First-principles data

- amorphous-phase Ga2O3, 72 Ga atoms, quenched structure 5, no defects: r2SCAN (remark: not checked against measurements; a learned potential made the glass) mean initial-state Ga 1s binding-energy shift (of the 39 bonded to 4 O, relative to the mean of all) 0.07 eV, mean initial-state Ga 1s binding-energy shift (of the 28 bonded to 5 O, relative to the mean of all) -0.08 eV, mean initial-state Ga 1s binding-energy shift (of the 5 bonded to 6 O, relative to the mean of all) -0.08 eV
- pre-reaction complex of the gas-phase ligand exchange Nb(CH3)3Cl2 + BH3 → NbH(CH3)2Cl2 + BH2CH3, total electron spin 0: ωB97X-D3(BJ) entropy at 298 K and 1 bar relative to the separated reactants -172.7 J/(mol K), Nb-B distance (additional bond between the two reactants) 2.33 Å, Nb-B Mayer bond order (additional bond between the two reactants) 0.44, Nb-H distance (additional bond between the two reactants) 2.01 Å, Nb-H Mayer bond order (additional bond between the two reactants) 0.27, Cl-B distance (additional bond between the two reactants) 1.86 Å
- amorphous HfO2 on amorphous In3GaZn2O8, O vacancy (charge +2; 0.1 Å into the amorphous HfO2 from the interface; nearest its centre are O at 1.0 Å, Hf at 2.2 Å and Hf at 2.3 Å) in a stack: PBEsol on HSE06 geometries (remark: atoms' shifts narrowly missed their lab check; one small model of the interface; includes a wider rearrangement of the stack; atoms move off their sites) initial-state O 1s binding-energy shift caused by the defect (one atom 2.8 Å from the defect's centre, the lower in value of 2 sorts there) 0.31 eV, initial-state O 1s binding-energy shift caused by the defect (one atom 2.8 Å from the defect's centre, the higher in value of 2 sorts there) 0.78 eV, initial-state O 1s binding-energy shift caused by the defect (one atom 3.1 Å from the defect's centre) 0.11 eV, initial-state O 1s binding-energy shift caused by the defect (one atom 3.2 Å from the defect's centre) 0.29 eV, initial-state O 1s binding-energy shift caused by the defect (mean over 2 atoms 3.4 Å from the defect's centre, the lower in value of 2 sorts there) 0.10 eV, initial-state O 1s binding-energy shift caused by the defect (one atom 3.4 Å from the defect's centre, the higher in value of 2 sorts there) 0.58 eV
- bilayer of WSiGeN4 (N-Ge-N-W-N-Si-N from the bottom) on MoSi2N4 in AbBcBbA BcCaCcB stacking, stacking written from the bottom layer up, anion sites capitalized, lattice mismatch fully accommodated by strain: LDA (remark: not checked against measurements) valence band maximum relative to the vacuum above -4.768 eV, conduction band minimum relative to the vacuum above -3.393 eV
- gallium phosphide (GaP), In_i migration, path: the lowest for long-range travel, charge +1: r2SCAN (remark: a rival form or path lies close; not checked against measurements) migration volume (positive if pressure raises the barrier) -0.4 Å³, slope of the migration barrier with tensile biaxial strain in the (001) plane (minimum over orientations) -7 meV/%, slope of the migration barrier with tensile biaxial strain in the (001) plane (maximum over orientations) 21 meV/%, slope of the migration barrier with tensile strain under uniaxial stress along [110] (minimum over orientations) -42 meV/%, slope of the migration barrier with tensile strain under uniaxial stress along [110] (maximum over orientations) 51 meV/%
- copper dialuminide (CuAl2) (space group I4/mcm), free-standing (101) nanofilm (thickness 1.12 nm), 18-atomic-layer slab, Al-terminated on both sides, unrelaxed spacing of 0.34 Å to the subsurface Cu layer, ordered N adlayer of 4.3 atoms/nm² on the top surface: r2SCAN (remark: partly reconstructed from the ideal cut) density of states at the Fermi level (per atom of the conductor) 0.350 states/(eV atom)
- aluminium fluoride (AlF3), aluminum recoil atom, 176-atom α-AlF3 supercell at 0 K, 6-fold F-coordinated recoil atom, v ∥ [1 -0.81 -0.19 0.09], 38° to the nearest bond, b = 1.0 Å for the F atom 3.4 Å ahead, one trajectory, T_recoil = 42.8 eV: HSE06 on r²SCAN geometries (remark: not checked against measurements) energy stored in the relaxed damage 5.43 eV
- the transition state of the gas-phase protolysis SiHF(CH3)2 + HF → SiHF2CH3 + CH4, singlet path: ωB97X-D3(BJ) H-C distance (forming bond) 1.31 Å, H-C Mayer bond order (forming bond) 0.47
- Ni2Si (space group Pnma), In migration by the vacancy mechanism, on Ni's site, paired with a vacancy of Ni, axes b < a < c: r2SCAN (remark: this method missed its lab check) activation energy of diffusion at a fixed vacancy concentration 1.03 eV
- reaction H2* → 2 H* on Mo(321) precovered with 1.8 PhEt per nm², 1.67 nm² cell, PhEt: ethylbenzene: r²SCAN+rVV10//rev-vdW-DF2 (remark: the same calculation in rev-vdW-DF2 missed its lab check on clean surfaces' barriers; the clean surface's cell may differ in width) energy of the transition state less that on the clean surface, both relative to the gas 0.14 eV
- CH2CCHCCH* dissociation into CH2CCHCC* + H* on ScSi(010) (Sc/Si termination, c < a < b setting): rev-vdW-DF2 C-H distance in the transition state (breaking bond) 1.78 Å, magnitude of the transition state's imaginary frequency (rigid slab) 831 cm-1, net Bader charge on the adsorbate in the transition state -2.51 e, zero-point correction to the forward barrier -0.19 eV
- HZO (HfZrO4) (space group Pc), tantalum-on-hafnium substitution paired with a hydrogen interstitial defect, total spin moment of 0 μB in the +2 charge state and 1 μB in the +1 charge state: HSE06 + one-dimensional multiphonon theory (remark: one charge is never the lowest (negative U); the pair isn't bound at some charges; from an extrapolated curve; near or past the s-wave limit, so it only shows fast capture; such values missed their lab check badly, and real capture can be far faster) direct multiphonon capture cross-section at 300 K (electron capture at charge +2) 7.4e-14 cm², direct multiphonon capture cross-section at 150 K (electron capture at charge +2) 1.4e-13 cm², direct multiphonon capture cross-section at 450 K (electron capture at charge +2) 5.4e-14 cm², direct multiphonon capture coefficient at 300 K (electron capture at charge +2) 6.5e-07 cm³/s, activation energy of the capture cross-section near 300 K (electron capture at charge +2) -0.02 eV
- gas-phase dissociative electron attachment e⁻ + In(NH2)(NHtBu)2 → In(NHtBu)2⁻ + NH2: PBE0-D3(BJ)//ωB97X-D3(BJ) (remark: not checked against measurements) thermochemical threshold energy at 0 K 1.04 eV
- N on O's site near the interface of Al2O3 on Al0.25Ga0.75N(0001), 0.7 Å into the amorphous Al2O3 from interface 1, the Ga face, (0001), of Al0.25Ga0.75N against Al2O3, at a site bonded to 2 Al + 1 Ga: HSE06 (remark: one site in one model; this method missed its lab check) transition level above valence band of Al0.25Ga0.75N (+1/0) 1.34 eV, transition level below conduction band of Al0.25Ga0.75N (+1/0) 2.38 eV, transition level above valence band of amorphous Al2O3 (+1/0) 1.62 eV, transition level below conduction band of amorphous Al2O3 (+1/0) 3.81 eV, transition level above valence band of Al0.25Ga0.75N (0/-1) 2.44 eV, transition level below conduction band of Al0.25Ga0.75N (0/-1) 1.27 eV
- reaction Rh(Cp)* → Rh(cyclo[CCHCHCHCH])* + H* on Si-terminated MnP-type RhSi(011) (axes b < a < c) precovered with 15.2 Si per nm², slab cell with a surface area of 1.58 nm²: harmonic transition-state theory on r²SCAN+rVV10//rev-vdW-DF2 (remark: the same calculation in rev-vdW-DF2 missed its lab check on clean surfaces' barriers; the surface itself rearranges; an adsorbed state may be short-lived) log10 of the backward rate constant in s⁻¹ (300 °C, per site at unit coverages) -5.7
- hexagonal La2O3 (space group P-3m1), Hf on La's site next to interstitial O, in its lowest form at each charge: DD-r²SCAN (remark: not checked against measurements) relaxation volume (charge -1, Fermi level at the valence band top) 6.9 Å³, relaxation volume (charge -1, Fermi level at the conduction band bottom) 6.4 Å³, slope of the formation energy with tensile biaxial strain in the (001) plane (charge -1, Fermi level at the valence band top) 79 meV/%, slope of the formation energy with tensile strain under uniaxial stress along [100] (charge -1, Fermi level at the valence band top) 15 meV/%
- the gas-phase abstraction Ru(chd)(CO)3 + Br → Ru(cyclo[CH2CHCHCHCHCH])(CO)3 + HBr, chd: 1,3-cyclohexadiene: PBE0-D3(BJ)//ωB97X-D3(BJ) (remark: the same calculation in ωB97M-V missed its lab check on activation energies; the saddle lies below the separated products) activation enthalpy at 298 K (from separated reactants, doublet path) -34.8 kJ/mol
- a single Ir adatom on monolayer WS2: rev-vdW-DF2 (remark: the same calculation in r2SCAN+rVV10 missed its lab check on metal adatoms) adsorption energy from the free atom (negative if bound) -3.090 eV
- transition state of the gas-phase ligand exchange W((CH3)3CN)2(N(CH3)2)2 + AlH3 → WH((CH3)3CN)2(N(CH3)2) + AlH2(N(CH3)2), step 2 of the 2-step singlet mechanism: ωB97X-V magnitude of the imaginary frequency 287 cm-1, W-Al distance (additional bond between the two reactants) 2.81 Å, W-Al Mayer bond order (additional bond between the two reactants) 0.21, N-Al distance (additional bond between the two reactants) 2.57 Å, N-Al Mayer bond order (additional bond between the two reactants) 0.25, total Hirshfeld charge on the first reactant's atoms 0.08 e
- Y in place of Hf at the 180° domain wall on (010) in polar orthorhombic (Pca21) HfO2, with the tetragonal pattern kept and the polar layers in register, at -2% biaxial strain across the polar axis, charge -1, defect at (0, 0, 0) of the non-polar parent's cell, one defect per 52 Å² of wall: LDA on r²SCAN+rVV10 geometries (remark: not checked against measurements; the wall is held partway through a step, so it depends on the defects' spacing; uncorrected for its images' field, which can attract the wall) binding energy to the wall (positive if they attract) 0.369 eV
- Mg-doped polar orthorhombic HfO2 (Pca2₁) with Mg on 6.25% of cation sites and charge-compensating vacancies on 3.12% of O sites, biaxially strained (+2%) (111) film, single Hf30Mg2O62 SQS, coherent polarization reversal by exchange of the polar and nonpolar spacer layers: r²SCAN+rVV10 mean travel of the anions relative to the cations 0.466 Å, effective charge of an anion over its travel -1.96 e
- gaseous MeNH2, name: methylamine: binary-encounter-Bethe (BEB) theory on G0W0 levels//ωB97X-D3(BJ) (remark: not checked against measurements) electron energy at the peak of the ionization cross section 76 eV
- tetragonal SrTiO3 (space group I4/mcm), Hg on Ti's site, charge -1, spin 1/2, about C1 symmetry, nucleus: Sr with 11 O at 2.54 to 2.91 Å, 3.41 Å from the atom with the most spin, mean of 2 alike: DD-PBE0 on HSE06 geometries (remark: this charge is never the stable one; some of the distortion may be the host's own) quadrupole coupling eQVzz/h of ⁸⁷Sr -14.3 MHz, net spin on the atom (in its Voronoi cell) -0.002 electrons
- In_5/C54-TiSi2(001) (bare), unreacted on the surface: r²SCAN+rVV10 (remark: this method missed its lab check; the thin slab distorts; the surface is metastable, as it has a lower form) energy of the heaped or upright form less the flat-lying form 0.33 eV